Calculated properties

rev-vdW-DF2 gives the surface reaction NO_ad → N_ad + O_ad on the mixed Ru–Si termination of RuSi(110) (structure type CsCl) a d(N–O) at the transition state for the bond being cleaved of 1.70 angstrom, an abs(ν_imag) at the TS, rigid slab of 310 1/cm, a net Bader charge of the adsorbate at the transition state of -2.00 e and a ZPE correction to Ea,fwd of -0.07 eV.

ωB97M-V//ωB97X-D3(BJ) predicts that the gas-phase dissociation GaMe2(NiPr2)⁻ → GaMe(NiPr2) + CH3⁻ (remark: not checked against measurements; the ion is at best metastable) has an energy change on dissociation at 0 K of 3.01 eV.

transition-state theory on rev-vdW-DF2//r²SCAN+rVV10 gives the reaction MoCl5 → MoCl4* + Cl* at a full inhibitor layer of acetic acid (bound by AcOH + OH* → C2H3O2* + H2O; 6.7 per nm²), less one molecule per cell, on amorphous HfO2 with 6.7 OH/nm² (1.19 nm² supercell, gas pressure 10 Pa) (remark: not checked against measurements; a higher saddle may lie on the way; an unconfirmed saddle; one patch of a glass that a learned potential made; other bonds change too; the product can fall back, so it assumes a further step that takes 1 s; with estimated vibrations) a log10(net TOF / s⁻¹) at 250 °C, without competing reactions of -25.4, a log10(net TOF / s⁻¹) at 400 °C, without competing reactions of -20.3 and a log10(net TOF / s⁻¹) at 550 °C, without competing reactions of -18.3.

scalar-relativistic r²SCAN gives an isolated Y⁰–Ag⁰ atom pair (lowest electronic state found, relative to the separated-atom limit) (remark: not checked against measurements) a V(r = 0.3 Å) of 10849.2 eV, a V(r = 0.35 Å) of 7415.4 eV, a V(r = 0.4 Å) of 5210.7 eV, a V(r = 0.45 Å) of 3669.3 eV, a V(r = 0.5 Å) of 2665.3 eV and a V(r = 0.6 Å) of 1519.4 eV.

r²SCAN+rVV10 gives N-doped Pca2₁ ZrO2 with N substituting on 3.12% of the anion sublattice and compensating O vacancies on 1.56% of O sites (stress-free Zr32O61N2 cell, monodomain, 1 = long axis, 3 = polarization direction with fluorite as the nonpolar reference) (remark: not checked against measurements) an elastic constant C44 of 82 GPa, an elastic constant C55 of 84 GPa and an elastic constant C66 of 116 GPa.

r²SCAN+rVV10 gives wurtzite Al0.75Sc0.25N:Hf with 6.25% cation-site substitution and 2.08% of cation sites vacant for charge compensation ((0001) film, biaxial strain ε = -2%, one quasi-random cation arrangement in an Al32Sc12Hf3N48 cell) (remark: this method missed its lab check) a thickness coupling coefficient kt² of 14.5 %.

HSE06 on r²SCAN geometries gives an In atom (with a share of the trapped electrons; neighbours O at 2.18, 2.19, 2.20 and 2.30 Å; nearest metal In at 3.03 Å; 1.41 Å from the defect) at an O vacancy holding one H (charge -1; as H on metal; the missing O was bonded to 1 In, 1 Ga and 2 Zn; nearest metals In at 1.4 Å, In at 2.1 Å, In at 2.1 Å, Zn at 3.0 Å and Ga at 3.4 Å) in amorphous mixed oxide of indium, gallium and zinc in the atomic proportions 4:2:3 (remark: such values missed their lab check, which had only other elements; a learned potential made the glass; metals trap two of the electrons, and in HSE06 such forms are almost never as stable as charge +1; the sign means little, as η is near 1) a nuclear quadrupole interaction constant C_Q(¹¹⁵In) of -131 MHz and an asymmetry parameter η of the electric field gradient tensor of 0.88.

rev-vdW-DF2 predicts that Al(N(CH3)2)(CH3) adsorbed on Mo(321) has a shortest Al-Mo distance (adsorbate Al, surface Mo) of 2.76 angstrom, a shortest N-Mo distance (adsorbate N, surface Mo) of 2.17 angstrom, a d(Al–C) in the adsorbate of 1.99 angstrom, a d(Al–N) in the adsorbate of 2.03 angstrom and a longest carbon-nitrogen bond length in the adsorbate of 1.48 angstrom.

DFT (PBEsol) predicts that the band of the antisymmetric Si-H stretch of SiH3 bonded to Si (one mode per cell) at the reacting site after the step Si2H6(g) → Si2H5* + H* (at the two atoms of one dimer (bare Si and bare Si)) on clean Si0.25Ge0.75(001)-2×1 (2.5 nm² cell) (remark: not checked against measurements; the product may have lower forms; rough, from few k-points) has an in-plane IR intensity per cell (x + y) of 26 km/mol.

r²SCAN + Boltzmann transport gives CaCu4In (space group F-43m, cubic) (remark: this method missed its lab check) a phonon-limited electrical resistivity at 295 K of 14.3 μΩ cm, a phonon-limited electrical resistivity at 373 K of 18.2 μΩ cm and a phonon-limited electrical resistivity at 673 K of 33.2 μΩ cm.

rev-vdW-DF2 predicts that adsorbed SiHBr on Si–Ti-terminated C54-TiSi2(131) (lattice constants ordered a < b < c) (remark: some starts fell apart, so it may be short-lived) has a nearest-neighbour distance from adsorbate Si to surface Si of 2.33 angstrom, a shortest Si-Ti distance (adsorbate Si, surface Ti) of 2.62 angstrom, a shortest H-Ti distance (adsorbate H, surface Ti) of 2.05 angstrom, a shortest Br-Ti distance (adsorbate Br, surface Ti) of 2.73 angstrom, a d(Si–H) in the adsorbate of 1.62 angstrom and a d(Si–Br) in the adsorbate of 2.41 angstrom.

r²SCAN-D4//PBE0-D3(BJ) predicts that the gas-phase reaction [WMe5]2 → 2 WMe5 (remark: not checked against measurements) has a heat of dissociation at 298 K of 13.3 kJ/mol.

r2SCAN meta-GGA gives a substitutional Br impurity at the N site in β-trisilicon tetranitride (2c Wyckoff site, 3 Si neighbors, mean distance 1.73 Å) a shortest Br–Si bond length, q = +1 of 2.22 angstrom, a distance of the Br atom from the lattice site, charge +1 of 0.16 angstrom, a shortest Br–Si bond length, q = 0 of 2.23 angstrom and a distance of the Br atom from the lattice site, charge 0 of 0.24 angstrom.

rev-vdW-DF2//r²SCAN+rVV10 gives the reaction O-H* + GaMe3 → O-GaMe2* + CH4 (first ligand exchange) on hydroxylated rutile SnO2(110), with 4.7 terminal OH and 4.7 bridging OH per nm² (1.29 nm² cell) (remark: not checked against measurements; sensitive to the slab's thickness) an E_ads of the unreacted molecule (negative = bound) of -0.65 eV, an energy of the separated products relative to the separated reactants of -1.81 eV, a reaction energy from separated reactants to adsorbed products, before desorption of -1.98 eV and an E_des of the gaseous product of 0.17 eV.

harmonic transition-state theory on r²SCAN+rVV10//rev-vdW-DF2 gives the surface reaction CH2CHC(O)CHCHCHCH* + O* ⟶ CH2CHC(O)CHCHCHC* + OH* on the Ni(111) slab (remark: the same calculation in rev-vdW-DF2 missed its lab check on barriers; close to its periodic image, so may depend on the cell's size) a log10 of the forward rate constant in site⁻¹ s⁻¹ at 200 °C and unit coverages of 1.4, a log10 of the forward rate constant in site⁻¹ s⁻¹ at 300 °C and unit coverages of 3.5, a log10 of the forward rate constant in site⁻¹ s⁻¹ at 400 °C and unit coverages of 5.0 and a log₁₀(k_−1/s⁻¹), reverse step, per site with θ = 1 for each reacting adsorbate, T = 300 °C of 3.3.

ωB97X-D3(BJ) predicts that an intermediate species in the formation of MoH(BH2O)Cl4 from MoOCl4 and BH3 by gas-phase addition (singlet state, old and new bonds both present) has a ΔS(298 K, 1 bar) relative to separated reactants of -152.2 J/(mol K), a Mo–B bond length (additional bond between the reactants) of 2.42 angstrom, a bond order (Mayer) of the additional Mo···B bonding interaction between the reactants of 0.28 and a net Hirshfeld charge on the first reactant moiety of 0.14 e.

scalar-relativistic r²SCAN gives an isolated Ar⁰–Ti⁰ atom pair (lowest electronic state found, positive when Ti carries the partial positive charge) a μ(R = 3 Å) of -1.09 D.

DD-r²SCAN gives the complex formed by a substitutional Li impurity at the Zn site and the F interstitial in indium gallium zinc oxide (InGaZnO4) (space group P2/m, monoclinic) (cation-ordered phase, lowest-total-energy configuration at each defect charge) (remark: the supercell may bias an open shell's anisotropy; not checked against measurements) a strain derivative of the defect formation energy, dE_f/dε, for biaxial tension in the (001) plane, q = -1, EF at the VBM of -238 meV/% and a linear coefficient of E_f(ε) for uniaxial stress in the [100] direction, ε > 0 in tension, charge state -1, εF at the VBM of -64 meV/%.

HSE06 on r²SCAN geometries gives an O atom (bonded to 2 In and 1 Ga; 2.92 Å from the defect) at interstitial H (charge +1; as a hydroxyl; nearest metals Ga at 2.3 Å, In at 2.5 Å, Ga at 2.7 Å, Ga at 2.8 Å and In at 3.1 Å) in amorphous In-Ga oxide (In:Ga = 1:2) (remark: such values missed their lab check; a learned potential made the glass) a C_Q (e²qQ/h) of ¹⁷O of 5.34 MHz.

ωB97X-D3(BJ) predicts that gaseous SiMe2(NC4H8)⁻ (singlet, anion of: dimethyl(pyrrolidino)silicon) has a Hirshfeld charge on Si of -0.10 e, a least positive Hirshfeld group charge among the methyl ligands of -0.27 e, a maximum Hirshfeld charge on a single methyl ligand of -0.26 e and a Hirshfeld charge on the pyrrolidino ligand of -0.36 e.

transition-state theory on ωB97M-V//PBE0-D3(BJ) gives the gas-phase reaction AlH2(OtBu) → AlH2(OH) + Me2C=CH2 (remark: not checked against measurements) a log10(k∞/s⁻¹) at 200 °C of -13.8, a log10(k∞/s⁻¹) at 300 °C of -9.0 and a log10(k∞/s⁻¹) at 400 °C of -5.5.

optB88-vdW//rev-vdW-DF2 gives the reaction Ti(NH2)F4* → Ti(NH2)F3* + F* on N/Ti-terminated TiN(100) (remark: the same calculation in rev-vdW-DF2 missed its lab check) an activation barrier relative to the adsorbed reactant of 1.34 eV.

DFT (PBEsol) gives the band of the bend of GeH bonded to three Ge (2 modes per cell) at the reacting site after the step O-H* + MoO2Cl2 → O-MoO2Cl* + HCl on dimerized Ge(100)-(2×1) slab with one Ge–OH and one Ge–H bond per dimer (all Ge–OH on the same side of the row) (slab model with a cell area of 1.3 nm²) (remark: not checked against measurements; the product may have lower forms; rough, from few k-points) an in-plane IR intensity per cell (x + y) of 930 km/mol.

RPBE//r²SCAN+rVV10 gives the reaction 1/2 Cl2(g) → Cl(surface) on Cl adsorbed on clean W(110), coverage 10.6 nm⁻² (in-plane supercell area: 0.85 nm2) (remark: r2SCAN+rVV10 missed its lab check) an integral reaction energy at this coverage, averaged from zero coverage of -1.85 eV and a coverage-averaged reaction energy, 7.1 nm⁻² → this coverage of -1.21 eV.